Calculated properties

Calculations on the triclinic TiVO$_{5}$H(01$\bar{1}$) surface in P$\bar{1}$ with r2SCAN+U+rVV10 yield a surface energy per unit area of 0.75 J/m^2. With r²SCAN, we obtain for tetragonal Ca$_{8}$Sb$_{5}$O$_{2}$I in I422 a computed band gap of 0.31 eV. With r²SCAN, we obtain for delta-V$_{2}$LiO$_{5}$ a heat of formation of -2.56 eV/atom. With r2SCAN+rVV10, we obtain for monoclinic Zn$_{2}$NaKH$_{2}$Te$_{2}$ in P2$_{1}$/m an E$_{compound}$ − E$_{competing}$ phases of 45 meV per atom. With r²SCAN, we obtain for orthorhombic Cu$_{3}$La$_{4}$Sr$_{8}$O$_{6}$N$_{6}$ in Immm a ρ$_{calc}$ of 5.70 g/cm3, an E$_{compound}$ − E$_{competing}$ phases of 33 meV per atom, an energy of cohesion of 5.11 eV/atom and a density of states at the Fermi level of 0.12 per eV per atom. With r²SCAN, we obtain for monoclinic In$_{2}$HgGe$_{2}$Si$_{3}$As$_{4}$ in Cc a magnetic moment of 0.00 μ_B/atom. With r2SCAN+rVV10, we obtain for SrScC3 in C2/m a magnetic moment of 0.00 μ_B/atom. Calculations on BeSiAs2 in Pna21 with HSE yield a volume per atom of 18.9 Å³/atom.